Simulation summary

r²SCAN+rVV10 predicts that Sn_2/H:Si(100)-(2×1), each dimer atom singly H-capped (remark: this method missed its lab check; reactions weren't searched for, so a lower one may exist) has an energy of the surface-bond-breaking configuration relative to the lowest-energy intact configuration of -0.70 eV.